Within DFT (PBEsol), the point defect Ni_Cu in BaCu2Al3 (No. 191) (1 out of 12) is found to have an energy of substitution of -0.23 eV.

Within SevenNet-0 (machine-learned potential), Ir substituting for Ta in D022 TaAl3 (I4/mmm) (1 in 9) is found to have an energy of substitution of -0.95 eV.

The point defect Ta_Mo in ZrMo2B4 (No. 12) (1 out of 10) was studied in DFT (PBEsol), where its energy of substitution equals -0.83 eV.

Within DFT (PBEsol), La substituting for Ba in Ba6IrPt2 (R-3) (1 in 24) is found to have an energy of substitution of -0.44 eV.